First-principles data

The etch step *GaF3 + HCl(g) → *GaF3-Cl + H (on 1 O), where Cl is shared with Ga (HCl splitting its H-Cl bond) on fluorinated β-Ga2O3(010) slab with a terminal F density of 2.9 nm⁻² and a bridging F density of 8.7 nm⁻² (1.37 nm² supercell) was studied in r2SCAN+rVV10 (remark: the surface is metastable, as it has a lower form), where its Ga-Cl distance at the transition state (a bond that the reaction forms) equals 2.85 Å, its Cl-H distance at the transition state (a bond that the reaction breaks) equals 1.54 Å and its lower bound on the transition state's imaginary frequency equals 291 cm-1.